{"compound": "RhCuAg₇", "space_group": "Imm2, #44", "method": "DFT (PBEsol)", "density of states within about 0.4 eV of the Fermi energy [states/eV per atom]": 0.451, "Voigt–Reuss–Hill shear modulus [GPa]": 38.41, "Hill Young's modulus EH [GPa]": 105.3, "Γ-point frequency of the computational cell's topmost phonon branch [cm^-1]": 183.5, "mixing energy relative to RhCu₈ and RhAg₈ in the I4/mmm structure [meV atom⁻¹]": 35.40, "Hill-averaged Poisson ratio": 0.370}
{"compound": "CsPbCl₂Br", "space_group": "Cmmm, #65", "system": "Tl-on-Pb substitution (Tl_Pb), sublattice concentration 1/6", "method": "MACE-MPA-0 (machine-learned potential)", "ΔE_sub [eV]": 1.0}
{"compound": "CuInSiSe₄", "space_group": "I-4, #82", "method": "HISS+SOC", "calculated widest DOS gap near the Fermi level EF [eV]": 2.475, "calculated E_LUMO − E_HOMO [eV]": 2.475}
{"compound": "YSc₂Sb₃", "space_group": "I4/mmm, #139", "method": "SevenNet-0 (machine-learned potential)", "remark": "without LO-TO splitting", "highest-frequency Γ mode without LO–TO splitting [cm^-1]": 161}
{"compound": "NiSeO₃ (100) surface", "space_group": "Pnma, #62", "system": "11.7 Å thin film", "method": "r2SCAN+rVV10", "remark": "not the ground state; doubtful: it includes the strain energy of another functional's geometry", "surface formation energy [J/m2]": 0.9}
{"compound": "Sr₂Cu (010) surface", "space_group": "C2/m, #12", "system": "6.4 Å thin film", "method": "DFT (PBEsol)", "remark": "doubtful", "density of states within about 0.2 eV of the Fermi energy [states/eV per atom]": 0.741}
{"compound": "Co₂Ag₂Cu", "space_group": "C2/m, #12", "method": "DFT (PBEsol)", "magnetic moment per atom [μB per atom]": 0.7}
{"compound": "WPdNi₄", "space_group": "F-43m, #216", "system": "neutral Ni on the Pd site (Ni_Pd), simulation box of 24 atoms", "method": "r2SCAN+rVV10", "density of states within about 0.4 eV of the Fermi energy [states/eV per atom]": 0.805}